DFT results

Q: What does DFT-PBEsol give for the (010) surface of orthorhombic MgSiN2 in Pna21 (12.9 Å film)?
A: The E_surf is 2.13 J/m2.

Q: What does DFT-PBEsol give for a (001)-oriented B20 RhSn surface (thickness t = 5.1 Å)?
A: The E_surf is 1.17 J/m2.

Task: estimate the DFT (LDA) result for the (0001) surface of β-Si3N4 in P63/m (7.3 Å film) (remark: doubtful: it includes the strain energy of another functional's geometry).
Answer: E_surf 3.11 J/m2
In experiments on Si3N4 (phase not stated), the mean surface energy is 1.8 J/m² (clean powder).

Q: What does MACE-MPA-0 (machine-learned potential) give for a (010)-oriented BeVMn surface in Ama2, #40 (thickness t = 3.9 Å)?
A: The E_surf is 2.50 J/m2.